With r2SCAN, we obtain for C on Al's site next to Y on Al's site in α-Al2O3 (space group R-3c) (remark: C_Al–Y_Al(-3) can rearrange into a lower defect; C_Al–Y_Al(-3) is lower with its parts further apart; C_Al–Y_Al(-3) has rearranged away from the named sites; the host may rearrange around C_Al(-3)) a binding energy (positive if they attract) (C_Al(-3) + Y_Al(0) → C_Al–Y_Al(-3)) of 0.48 eV.
With r2SCAN, we obtain for Ca on Hf's site next to Lu on Hf's site in monoclinic HfO2 (space group P21/c) a binding energy (positive if they attract) (Ca_Hf(-2) + Lu_Hf(-1) → Ca_Hf–Lu_Hf(-3)) of -0.37 eV.
With HSE06, we obtain for the B_{Si}-Cu_{i} complex in quartz (silica) (space group No. 154) (remark: the host may rearrange around B_Si–Cu_i(-2); the host may rearrange around Cu_i(-1)) a binding energy (positive if they attract) (B_Si(-1) + Cu_i(-1) → B_Si–Cu_i(-2)) of 0.03 eV.
With r2SCAN, we obtain for the N_{O}-Li_{i} complex in beta-gallium oxide (space group No. 12) a binding energy (positive if they attract) (N_O(+1) + Li_i(+1) → N_O–Li_i(+2)) of -0.18 eV, a binding energy (positive if they attract) (N_O(0) + Li_i(+1) → N_O–Li_i(+1)) of 0.02 eV and a binding energy (positive if they attract) (N_O(-1) + Li_i(+1) → N_O–Li_i(0)) of 0.56 eV.
Calculations on Ga on Zr's site next to Ta on Zr's site in monoclinic ZrO2 (space group P21/c) with PBE0 (remark: the host may rearrange around Ga_Zr–Ta_Zr(+2); the host may rearrange around Ga_Zr(+1)) yield a binding energy (positive if they attract) (Ga_Zr(+1) + Ta_Zr(+1) → Ga_Zr–Ta_Zr(+2)) of 0.02 eV.
With HSE06, we obtain for F on O's site next to interstitial H in HfZrO4 (space group Pc) (an ordered alloy) a binding energy (positive if they attract) (Fermi level at the host's own trapped hole's level) of -0.09 eV, a binding energy (positive if they attract) (Fermi level at mid-gap) of -0.09 eV, a binding energy (positive if they attract) (Fermi level at the conduction band's bottom) of 0.77 eV and a binding energy (positive if they attract) (between neutral defects) of 2.81 eV.
Calculations on the Si_{C}-O_{i} complex in 4H-silicon carbide with HSE06 (remark: the host may rearrange around Si_C–O_i(+4); Si_C–O_i(+4) may not be converged) yield a binding energy (positive if they attract) (Si_C(+1) + O_i(+1) + 2 h⁺ → Si_C–O_i(+4)) of 3.22 eV.
Calculations on the Be_{Al}-V_{Al} complex in aluminum nitride (AlN) with HSE06 (remark: Be_Al–v_Al(+2) can rearrange into a lower defect; the host may rearrange around Be_Al–v_Al(+2); Be_Al–v_Al can rearrange into a lower defect; v_Al can rearrange into a lower defect) yield a binding energy (positive if they attract) (Fermi level at the valence band's top) of 2.01 eV.
With HSE06, we obtain for the Hf_{La}-V_{La} complex in hexagonal lanthanum oxide (remark: a level of Hf_La(0) may be missing) a binding energy (positive if they attract) (Hf_La(0) + v_La(-3) → Hf_La–v_La(-3)) of 0.48 eV.
With r2SCAN, we obtain for N on Se's site next to N on Se's site in zinc-blende ZnSe (space group F-43m) a binding energy (positive if they attract) (N_Se(-1) + N_Se(-1) → N_Se–N_Se(-2)) of -0.55 eV.